Simulation summary

* 2H-WSe2 (P63/mmc), [11-20]–[1-100] shear strain: +1.2%: GFN1-xTB (tight binding) min. optical phonon freq. at Γ (imag. as negative) 22.82 cm-1
* orthorhombic Cu3Ru2Mo3 (Amm2): PBEsol min. optical phonon freq. at Γ (imag. as negative) 77.44 cm-1
* tetragonal SnSe2 (I-42d): PET-OMat-S (machine-learned potential) min. optical phonon freq. at Γ (imag. as negative) 37.41 cm-1
* rhombohedral PdRaBr6 (R-3m): SOGGA min. optical phonon freq. at Γ (imag. as negative) -30.94 cm-1
* hexagonal CoMnGe: PBEsol min. optical phonon freq. at Γ (imag. as negative) 98.75 cm-1
* tetragonal CrTaN (P4/nmm), in the unit cell of ZrCrN: PBEsol min. optical phonon freq. at Γ (imag. as negative) 95.36 cm-1
* Co4Si (I4/m), -0.5% uniaxial strain along [001]: PBEsol min. optical phonon freq. at Γ (imag. as negative) 192.5 cm-1
* Ba3Mn2S6 (I4/mmm): PBEsol min. optical phonon freq. at Γ (imag. as negative) 44.09 cm-1
* LuScCu2O2Te2 (P4mm): MACE-MPA-0 (machine-learned potential) min. optical phonon freq. at Γ (imag. as negative) 25.25 cm-1
* trigonal SnB2O3Br2 (P31m): r²SCAN+rVV10 min. optical phonon freq. at Γ (imag. as negative) -110.7 cm-1
* trigonal AlB2N3 (P3m1), -1% biaxial strain parallel to (11-20): r²SCAN min. optical phonon freq. at Γ (imag. as negative) 246.0 cm-1, average lattice thermal conductivity at room temperature 116.1 W/m·K, lattice thermal conductivity κ_⊥ (normal to c) at room temperature 129.5 W/m·K, phonon thermal conductivity along the c-axis at room temperature 89.22 W/m·K, average lattice thermal conductivity of the isotopically pure crystal at room temperature 124.3 W/m·K
* orthorhombic CuCsSe (Cmcm), +2.4% uniaxial deformation along [100]: optPBE-vdW min. optical phonon freq. at Γ (imag. as negative) 20.75 cm-1
* 2H-SiC (P63mc), +0.75% biaxial strain parallel to (11-20): r²SCAN min. optical phonon freq. at Γ (imag. as negative) 270.8 cm-1, average lattice thermal conductivity at room temperature 417.4 W/m·K, lattice thermal conductivity κ_⊥ (normal to c) at room temperature 437.7 W/m·K, phonon thermal conductivity along the c-axis at room temperature 377.0 W/m·K, average lattice thermal conductivity of the isotopically pure crystal at room temperature 468.8 W/m·K [experiment: SiC (6H, P63mc): thermal conductivity = 4.9 W/(cm K) (single crystal, in the basal plane, 300 K, n-type, N impurity 1e17 per cm3, longitudinal heat flow); unstrained SiC (4H, P63mc): thermal conductivity = 345 W/(m K) (single crystal, along c, 300 K, semi-insulating); unstrained SiC (6H, P63mc): thermal conductivity = 4.9 W/(cm K) (298 K)]
* hexagonal InPd (P63/mmc), in the unit cell of AuIn: SevenNet-0 (machine-learned potential) min. optical phonon freq. at Γ (imag. as negative) 54.34 cm-1
* orthorhombic Sn2Si2CGe3 (Amm2): LDA min. optical phonon freq. at Γ (imag. as negative) 48.43 cm-1
* tetragonal Na2RbCsS2 (P4mm): WC min. optical phonon freq. at Γ (imag. as negative) 59.93 cm-1